Simulation summary

monoclinic ordered Si0.5Ge0.125Sn0.375 (space group Cm), Ge-site Sb, substituted fraction x = 1/4 by rVV10 => density of states within about 0.4 eV of the Fermi level 0.141 states/eV per atom
TaSi3Ge4 (space group P-43m), Al substituting for Si, 8.33% Al by r2SCAN (remark: doubtful) => density of states within about 0.4 eV of the Fermi level 0.300 states/eV per atom
hexagonal Na2CuTiS4 (sodium copper titanium sulfide) (space group P-6m2) by vdW-DF-cx => density of states within about 0.4 eV of the Fermi level 0.548 states/eV per atom
rhombohedral Mg4AlSb (magnesium aluminum antimonide) (space group R-3m), Mg-site Pb (10-fold site), substituted fraction x = 1/16 by r2SCAN => density of states within about 0.4 eV of the Fermi level 0.214 states/eV per atom